Calculated properties

| formula | symmetry | functional | mean bond length at the Sn site for 7-fold coordination [Å] | mean bond length at the Sb site for 7-fold coordination [Å] |
|---|---|---|---|---|
| Cu$_{4}$In$_{2}$SnSb | Pm, no. 6 | PBEsol | 2.788 | 2.778 |